{"formula": "Aurivillius-phase SrBi2Ta2O9", "sg": "Cmc2_1", "case": "point defect B_i", "xc": "DD-RSH-CAM", "B–O nearest-neighbour bond length for charge +3 [Å]": 1.35, "B–O nearest-neighbour bond length for charge +1 [Å]": 1.46}
{"formula": "MgZnO2", "sg": "Pmc2_1", "case": "point defect B_O, ordered alloy, 2a site coordinated by 2 Mg and 2 Zn at an average distance of 1.98 Å", "xc": "DD-RSH-CAM", "B–O nearest-neighbour bond length for charge +5 [Å]": 1.38, "displacement of B from the lattice site in charge state +5 [Å]": 2.12, "B–O nearest-neighbour bond length for charge +3 [Å]": 1.37, "displacement of B from the lattice site in charge state +3 [Å]": 2.63, "B–O nearest-neighbour bond length for charge +1 [Å]": 1.35, "displacement of B from the lattice site in charge state +1 [Å]": 2.43}
{"formula": "alpha-SnO", "sg": "P4/nmm", "case": "B on O's site", "xc": "hybrid DFT (HSE06)", "remark": "this charge state isn't settled", "B–O nearest-neighbour bond length for charge +3 [Å]": 1.29, "displacement of B from the lattice site in charge state +3 [Å]": 0.85}